{"compound": "geminal-silanol-terminated α-quartz SiO2(0001) (9.7 OH nm⁻²)", "system": "etch step (*O)2SiF2 + HF(g) + MeOH(g) → (*O)SiF3 + *OH + CH3OH(g) (HF breaking the Si-O back bond, with MeOH as the proton's relay), supercell cross-section 1.44 nm²", "method": "HSE06-D3(BJ)//r2SCAN+rVV10 with a CCSD(T) cluster correction", "remark": "not checked against measurements; a better way to the gas may need less", "desorption energy of the gas-phase product [eV]": 0.45}